DFT results

r2SCAN+rVV10 run on BaTiO3 in its perovskite form, pseudomorphic (001) layer on LaNiO3, P4mm symmetry (remark: not checked against measurements) finished: effective CN of Ti atoms = 4.9, maximum titanium offset with respect to its site in the ideal structure = 0.34 Å, maximum oxygen offset with respect to its site in the ideal structure = 0.08 Å
r2SCAN+rVV10 run on perovskite CaTiO3 with 1 In for Ti and 1 interstitial H in 8 formula units, lowest arrangement found, stress-free, space group P1 (remark: not checked against measurements) finished: effective CN of Ti atoms = 5.6, maximum titanium offset with respect to its site in the ideal structure = 0.24 Å, ⟨In–X⟩ bond length = 2.124 Å, shortest nearest-neighbour bond length at In sites = 2.101 Å, effective CN of In atoms = 6, maximum indium offset with respect to its site in the ideal structure = 0.05 Å
r2SCAN+rVV10 run on Ti-substituted Hf0.75Zr0.25O2 with the tetragonal P42/nmc structure and an Ti cation fraction of 6.25%, zero stress, one Hf23Zr7Ti2O64 special quasirandom structure (SQS) finished: average effective coordination number of Ti = 4.3, mean interatomic distance from Ti to its bonded neighbors = 1.887 Å, average effective coordination number of Hf = 6.4, mean interatomic distance from Hf to its bonded neighbors = 2.126 Å, average effective coordination number of Zr = 6.7, mean interatomic distance from Zr to its bonded neighbors = 2.149 Å